Simulation summary

According to GGA-PBE, the (010) surface of PtNiGe2 in Pmc21 (6.0 Å film) has a density of states within about 0.2 eV of the Fermi level of 0.639 states/eV per atom.